First-principles data

A (001)-oriented surface of orthorhombic SrMg2Ag in Cmcm (slab thickness = 8.4 Å) was studied in r2SCAN, where its vacuum work function equals 3.33 eV.

Within LDA, a (10-11) film of Ta2W3Mo2 (about 11 Å thick (on the ordered crystal's own axes), with Al for the outermost Ta) is found to have a vacuum work function of 4.34 eV.

A (100)-oriented surface of orthorhombic Hf2Nb2CN2 in Imm2 (slab thickness = 11.0 Å) was studied in HSE06, where its vacuum work function equals 2.95 eV.

A (010)-oriented surface of orthorhombic Ni5Si in Cmmm (slab thickness = 10.2 Å) was studied in HSE06 (remark: doubtful), where its vacuum work function equals 4.64 eV.